Calculated properties

## Ag₂HfCl₆ (silver hafnium chloride) (No. 148)
RS-DDH results
theoretical minimum direct band gap: 5.298 eV

## AlBN₂ (No. 160), on the lattice of GaBN2
GW (G0W0 from HSE06) results
theoretical minimum direct band gap: 6.044 eV

## Fe3Pt2Ni (C2/m)
r2SCAN results
net magnetic moment μ: 1.75 Bohr magnetons per atom

## C₆H₁₃ClN₂ (No. 36), at 2 GPa
HSE06+D3(BJ) results
theoretical minimum direct band gap: 6.307 eV